At the HSE06 ΔSCF on r²SCAN geometries level, an O atom (neighbours Ga at 1.87 Å (which has 4 O), In at 2.13 Å (5 O), Zn at 2.15 Å (5 O), In at 2.55 Å (6 O); 3.91 Å from the defect) at interstitial H (charge -1; as H on metal; nearest metals Zn at 1.6 Å, Zn at 1.8 Å, Ga at 3.0 Å, Zn at 3.4 Å and Zn at 3.4 Å) in amorphous InGaZnO4 generated with a cooling rate of 3 K/ps (remark: not checked against measurements; a learned potential made the glass; usually not the lowest form at this charge; includes a lasting rearrangement of the glass; without the cell's charged background, about 0.2 eV higher per unit of positive charge) shows an O 1s XPS binding energy shift vs. the mean over O atoms in the defect-free film of -0.18 eV.
At the r²SCAN ΔSCF on r²SCAN+rVV10 geometries level, an O atom (in C2HO3Ru; bonded to C; one of 2 alike) of the adsorbed product of the step O-Ru(C5H5)(CO)2* + H2O → O-Ru(OH)(CO)2* + CpH (earlier: RuCpEt(CO)2 binds at O-H and loses Et as C2H6) on OH-terminated α-cristobalite SiO2(101) bearing 4.9 single Si–OH groups per square nanometer (coverage 0.61 per nm²) (remark: not checked against measurements; the product may have lower forms) shows a core-level O 1s binding-energy shift (relative to O bonded to C in gaseous RuCpEt(CO)2) of 1.27 eV, an initial-state part of the O 1s shift (relative to O bonded to C in gaseous RuCpEt(CO)2) of 1.61 eV and a final-state (screening) part of the O 1s shift (relative to O bonded to C in gaseous RuCpEt(CO)2) of -0.34 eV.